Computed values

Crystal & Symmetry & Theory & Result \\
\hline
Mn1 Os3 Zr2 & R-3m & r2SCAN meta-GGA & electrons per atom (filled shells, Zr 4d) 3.0; band centre from the Fermi level (filled shells, Zr 4d) -2.57 eV; electrons per atom (filled shells, Mn 3d) 5.7; band centre from the Fermi level (filled shells, Mn 3d) -2.69 eV; electrons per atom (filled shells, Os 5d) 7.0; band centre from the Fermi level (filled shells, Os 5d) -3.27 eV \\
Ca1 Nb3 O6 & Immm & r2SCAN meta-GGA & bulk over shear modulus 1.93; longitudinal sound speed 7.43 km/s; transverse sound speed 4.11 km/s; mean sound speed 4.58 km/s; Debye temperature 592 K; minimum lattice thermal conductivity 1.6 W/(m K) \\
Co1 Ni4 Rh4 & I4/mmm & r2SCAN meta-GGA & magnetisation 0.93 T; spin polarisation at Fermi level -41 % \\
Ir6 Sc1 Y5 & Cmmm & r2SCAN meta-GGA & interband ε2 (0.5 eV) 92; interband ε2 (0.75 eV) 71; interband ε2 (1 eV) 41; interband ε2 (1.25 eV) 26; interband ε2 (1.5 eV) 18; interband ε2 (2 eV) 9.4 \\
O6 Ra2 Sc2 Sr1 & I4/mmm & r²SCAN shifted to the HSE06 gap & refractive index at 589 nm (across c) 1.99; refractive index at 589 nm (along c) 2.01 \\
Au4 Cu1 Sn1 Zn2 & R-3m & r2SCAN meta-GGA & mean Bader basin volume (Cu) 11.2 Å³; mean Bader basin volume (Au) 20.9 Å³; mean Bader basin volume (Zn) 11.8 Å³; mean Bader basin volume (Sn) 20.1 Å³ \\
Ba2CaBi2 & P-3m1 & r²SCAN+rVV10 & volume 42 Å³/atom \\
La3ZrPd12 & P4/mmm & r2SCAN meta-GGA & mean Bader charge (La) 1.46 e; mean Bader charge (Zr) 1.81 e; mean Bader charge (Pd) -0.52 e \\
Bi1 Ca1 I6 Tl1 & P312 & r²SCAN+rVV10 & hole mass (in the ab plane) 1.3 m_e; hole mass (along c) 3.0 m_e \\
In1 Pd12 Sb3 & P4/mmm & r2SCAN meta-GGA & unscreened plasma energy of free electrons 3.26 eV; least unscreened plasma energy over polarisations 2.67 eV; lowest plasmon 21.12 eV; plasmonic quality −ε1/ε2 at 633 nm 0.20; sunlight absorbed by an opaque piece 37 %; daylight through a 10 nm film 16 % \\
Ag1 Ca1 Mg1 & C2/m & r2SCAN meta-GGA & nearest neighbours (Mg–Ag) 2.81 Å; nearest neighbours (Ca–Ag) 3.17 Å \\
Ca2AlTiO5 & Cc & r²SCAN+U & electron mass (along b) 0.72 m_e; electron mass (along c) 0.77 m_e; electron mass (normal to the bc plane) 21 m_e \\